Simulation summary

Calculations on a surface Mo atom (bonded to 10 Mo, and to Cl and W of the adsorbate; 0.1 Å above the adsorbate-free surface's top heavy atom) beside the adsorbed product of the step WCl5 → WCl4* + Cl* on clean Mo(110) (θ = 0.89 nm⁻²) with r2SCAN on r2SCAN+rVV10 geometries (remark: the product may have lower forms) yield an initial-state Bader charge of Mo (no core hole) of 0.23 e and a Bader charge on core-ionised Mo, counting the hole's positive charge of -0.22 e.